At the DFT (LDA) level, hexagonal Ca3NP in No. 194 shows an E_form of -1.3 eV per atom.
At the WC level, tetragonal CaPdNiP2 (calcium palladium nickel phosphide) in No. 119 shows a calculated Eg of 0.0 eV.
According to rev-vdW-DF2+SOC, orthorhombic intermetallic CoPt2Cu in No. 47 has an electronic DOS in a window of about ±0.2 eV centered on the Fermi energy of 0.946 states/eV per atom, a highest spin magnetic moment among all atomic sites of 1.872 μ_B and a largest orbital moment magnitude on any atom of 0.077 μ_B.
According to MN15-L, spinel Ga2ZnO4 (at p = 1.5 GPa) has a calculated Eg of 3.3 eV.
According to hybrid DFT (HSE06), Ga2AlB2P5 in R3m (on the lattice of Ga2AlB2As5) has a calculated minimum direct band gap of 1.444 eV.
According to DFT (r2SCAN), cubic Zn4SiGeO8 in No. 216 has a calculated density of 5.826 g/cm³, a mean nearest-neighbour (NN) spacing of 1.820 Å, a unit-cell parameter a of 8.237 Å and an average Si-site bond length (4 nearest neighbors) of 1.666 Å.
At the DFT-PBEsol level, rhombohedral SnInAlSrO6 in No. 146 (biaxially strained by +1% in the (11-20) plane) shows a static dielectric constant of 10.
At the PET-OMat-S (machine-learned potential) level, trigonal intermetallic MgPd3Co2 in No. 164 shows a cell volume per atom of 14 Å³ per atom.